crystal; space group; case; method; remark; result
Zr3Pt2AuAl3; P-62m; -; HSE; doubtful: it includes the strain energy of another functional's geometry; E_form -1.0 eV atom⁻¹
CoPd2(100) surface; C2/m, monoclinic; 14.5 Å film; PET-OMat-S (machine-learned potential); -; surface energy 1.8 J/m^2
InGa4Al2As7; R3m; neutral Al-on-As antisite (site 5 of 7), 42-atom cell, from the pure elements; PET-OMat-S+D3(BJ) (machine-learned potential); -; formation energy 2.3 eV
GdPdTl(10-10) surface; P-62m, hexagonal; 20.0 Å film; r²SCAN; -; magnetic moment per atom 2.5 μ_B/atom
Y4BiAs2Se; P2/m; neutral Se-on-As antisite (site 2 of 2), 32-atom cell; r²SCAN; -; density of states N(E) averaged over approximately E_F ± 0.4 eV 0.290 states/eV per atom
Ag2SeO4; Fddd; (001) surface, 12.5 Å film; HISS; -; ionization potential (IP) 8.1 eV
InAl5As6; R3, rhombohedral; neutral In_Al defect (site 3 of 3), 24-atom cell; HSE; -; "computed widest gap in the density of states around E_F 2.123 eV; computed energy gap between occupied and unoccupied states 2.123 eV"
BaCa3Zn2N2Sb2; Pm, monoclinic; -; HSE; -; "ρ 4.599 g/cc; average nearest-neighbor distance 2.282 Å; unit-cell parameter a 7.076 Å; b lattice parameter 4.117 Å; unit cell dimension c 8.598 Å; β (conventional cell) 107.9 deg"
AgSbS; Pnma, orthorhombic; N_S defect, 1 in 8; HSE; -; substitution energy 3.5 eV
Co6AgCu; C2/m, monoclinic; neutral Ag_Co defect (next to 3 Ag, 8 Co and 1 Cu), 32-atom cell; BEEF-vdW; -; "density of states N(E) averaged over approximately E_F ± 0.4 eV 1.103 states/eV per atom; spin polarization near the Fermi level -73.21 %; M_tot per cell 38.05 μB; highest spin moment of any atom 1.687 μB"
IrPdCuGa; F-43m; (110) surface, 10.6 Å film; r²SCAN+SOC; -; workfunction 4.9 eV
Cr3B2(101) surface; P4/mbm, tetragonal; 6.3 Å film; r²SCAN; doubtful; workfunction 4.2 eV
MgCd3Se2Te2; Cm, monoclinic; -; B3PW91; -; computed bandgap 2.0 eV
In2MnZr2S6; C2/m; -; r²SCAN; not the ground state; highest spin moment of any atom 4.436 μB
Ti2VO6(010) surface; Pnnm, orthorhombic; 9.9 Å film; r²SCAN; -; electron affinity χ 5.1 eV
HfTi2Te4Se2; C2/c, monoclinic; -; r²SCAN+D3(BJ); -; "mean nearest-neighbour (NN) distance of selenium for a coordination number of 3 2.587 Å; mean nearest-neighbour (NN) distance of tellurium for a coordination number of 3 2.806 Å"